crystal	space group	method	absorption cross section per unit volume of a small sphere in water from 400 to 700 nm [μm²/μm³]	absorption cross section per unit volume of a small sphere in water from 700 to 1350 nm [μm²/μm³]
intermetallic YHfCu2	P4/mmm	r2SCAN meta-GGA	21	7.2
Hf3CuC	Cmcm	r2SCAN meta-GGA	22	5.1
intermetallic Hf4Zr3In	Immm	r2SCAN meta-GGA	16	4.3
gold phosphide (AuP3)	Pmmn	r2SCAN meta-GGA	8.4	6.0
intermetallic Ca2LaPt9	R-3m	r2SCAN meta-GGA	15	4.1
L21 Co2HfAl	-	r2SCAN meta-GGA	11	6.0
yttrium nickel phosphide (Y2Ni3P)	Fmmm	r2SCAN meta-GGA	20	4.1
intermetallic Fe4Ni	Fmmm	r2SCAN meta-GGA	15	5.9
intermetallic TaNbW14	Cmmm	r2SCAN meta-GGA	11	4.5
Hf2Co3Ni	R-3m	r2SCAN meta-GGA	12	3.4
intermetallic V2Rh5Pt5	C2/m	r2SCAN meta-GGA	6.8	1.8
intermetallic Ag3Sn4	C2/m	r2SCAN meta-GGA	12	2.3
CrRu6Al5	Cmmm	r2SCAN meta-GGA	14	4.6
barium cobalt silicide (BaCoSi2)	R-3m	r2SCAN meta-GGA	21	8.6
zirconium aluminum nitride (Zr4AlN2)	Cmcm	r2SCAN meta-GGA	16	5.7
intermetallic Mg5Ag4In4	I4/m	r2SCAN meta-GGA	7.6	2.1